DFT results

RhSbAs (space group P2₁/c, No. 14) by DFT (r2SCAN) => shear modulus of elasticity 81.1 GPa, tensile modulus 202 GPa, Poisson's ratio (μ) 0.24, mass density 8.41 g cm⁻³, inverse volume compressibility 130 GPa, A_U 0.56; vs observed: density = 8.55 g/cm³ (arsenopyrite, 298 K)
molybdomenite (PbSeO₃) by DFT (r2SCAN) => shear modulus of elasticity 13.5 GPa, tensile modulus 36.8 GPa, Poisson's ratio (μ) 0.36, mass density 6.95 g cm⁻³, inverse volume compressibility 44.1 GPa, A_U 12; vs observed: density = 7 g/cm³ (monoclinic, 298 K)
CuScTe₂ (space group R3m, No. 160) by r²SCAN+rVV10 => shear modulus of elasticity 25.6 GPa, tensile modulus 67.6 GPa, Poisson's ratio (μ) 0.32, mass density 5.80 g cm⁻³, inverse volume compressibility 61.7 GPa, A_U 0.52
MgNbN₂ (space group I4₁/amd, No. 141) by DFT (r2SCAN) => shear modulus of elasticity 182 GPa, tensile modulus 439 GPa, Poisson's ratio (μ) 0.21, mass density 5.89 g cm⁻³, inverse volume compressibility 247 GPa, A_U 0.10
Sr₃GdRhO₆ (space group R3̄c, No. 167) by DFT (r2SCAN) => shear modulus of elasticity 63.7 GPa, tensile modulus 162 GPa, Poisson's ratio (μ) 0.27, mass density 6.51 g cm⁻³, inverse volume compressibility 115 GPa, A_U 0.33
La₄Re₆O₁₉ (space group I23, No. 197) by DFT (r2SCAN) => shear modulus of elasticity 66.4 GPa, tensile modulus 171 GPa, Poisson's ratio (μ) 0.29, mass density 8.85 g cm⁻³, inverse volume compressibility 134 GPa, A_U 0.65
Bi₂CoRuO₈ (space group Cmmm, No. 65) by r²SCAN+U => shear modulus of elasticity 75.9 GPa, tensile modulus 196 GPa, Poisson's ratio (μ) 0.29, mass density 7.94 g cm⁻³, inverse volume compressibility 155 GPa, A_U 1.5
NiAs₂O₆ (space group P3̄1m, No. 162) by r²SCAN+U => shear modulus of elasticity 96.2 GPa, tensile modulus 244 GPa, Poisson's ratio (μ) 0.27, mass density 5.76 g cm⁻³, inverse volume compressibility 164 GPa, A_U 0.60
La₂PtAl₃ (space group P6₃/mmc, No. 194) by DFT (r2SCAN) => shear modulus of elasticity 43.4 GPa, tensile modulus 111 GPa, Poisson's ratio (μ) 0.28, mass density 7.19 g cm⁻³, inverse volume compressibility 83.0 GPa, A_U 0.26
FeAlIrO₆ (space group P3̄1c, No. 163) by r²SCAN+U => shear modulus of elasticity 103 GPa, tensile modulus 262 GPa, Poisson's ratio (μ) 0.28, mass density 6.86 g cm⁻³, inverse volume compressibility 190 GPa, A_U 0.24
ordered Sr₀.₅Ca₁.₅Zn (space group P4mm, No. 99) by DFT (r2SCAN) => shear modulus of elasticity 16.3 GPa, tensile modulus 39.9 GPa, Poisson's ratio (μ) 0.23, mass density 2.94 g cm⁻³, inverse volume compressibility 24.2 GPa, A_U 0.09
La₂CoCrO₆ (space group R3̄, No. 148) by r²SCAN+U => shear modulus of elasticity 96.2 GPa, tensile modulus 247 GPa, Poisson's ratio (μ) 0.28, mass density 7.04 g cm⁻³, inverse volume compressibility 188 GPa, A_U 0.06